## cubic yttrium oxide, (Si_Y–N_O) defect complex, charge -1, spin 1/2, on the Y site with 6 O at a mean 2.28 Å, about C1 symmetry, nucleus: Y with 6 O at 2.22 to 2.78 Å, 3.89 Å from the atom with the most spin
PBEsol on HSE06 geometries results
remark: hardly checked against measurements for such a metal; this charge is never the stable one; the orbital term is left out, and may be large; the isotropic part lacks core polarization
isotropic ⁸⁹Y hyperfine coupling a: -66.3 MHz
axial ⁸⁹Y hyperfine coupling b (A∥ = a + 2b): -4.64 MHz

## α-Al2O3 (R-3c), Ga on Al's site next to Y on Al's site, charge -1, spin 1/2, about C1 symmetry, nucleus: Y with 6 O at 2.03 to 2.34 Å, part of the defect, 2.75 Å from the atom with the most spin
HSE results
remark: this charge is never the stable one; the isotropic part lacks core polarization
isotropic ⁸⁹Y hyperfine coupling a: -18.7 MHz
axial ⁸⁹Y hyperfine coupling b (A∥ = a + 2b): -1.95 MHz